DFT results

SiO2(101) (α-cristobalite, single SiOH: 4.9 nm⁻²), C atom (in C9H17N2Zr; bonded to 3 H and N; one of 4 alike) of the adsorbed product of the step O-H* + ZrCp(NMe2)3 → O-Zr(C5H5)(NMe2)2* + HNMe2, adsorbed at a surface density of 0.61 × 10¹⁴ per cm² / HSE06 ΔSCF on r2SCAN+rVV10 geometries (remark: not checked against measurements; the product may have lower forms) / C 1s CLS w.r.t. C coordinated to 3 H and 1 N in the free CpZr(NMe2)3 molecule: 0.40 eV